[GGA-PBEsol] monoclinic HfO₂, (V_O + S_O) complex, in the energetically most favorable arrangement on its migration route (remark: a rival form or path lies close; not checked against measurements): V_rel (q = 0) = 1.6 Å3
[HSE] diamond cubic Si in Fd3̄m, (Zn_Si + As_Si) complex, lowest-energy configuration for each charge state: V_rel (q = 0) = 4.9 Å3, biaxial strain coefficient of the defect formation energy ((001) plane, tensile positive), lowest value over all orientations, charge state 0 = -66 meV/%, max. slope of formation energy vs. (001) biaxial tensile strain across orientational variants of the defect, charge 0 = -23 meV/%, dE_f/dε for uniaxial stress ∥ [110] (ε > 0 in tension, q = 0, min. over orientations) = -48 meV/%, strain sensitivity of the defect formation energy under [110] uniaxial tensile stress, signed maximum over orientations (q = 0) = 15 meV/%
[r²SCAN (VASP)] SiC in P6₃mc, Te_Si at the (4,1) SF on (0001), polytype 4H, Zhdanov numbers along the outward normal of the Si face, net charge 0: relaxation volume Ω_rel in the bulk-like region distant from the fault = 11.1 Å3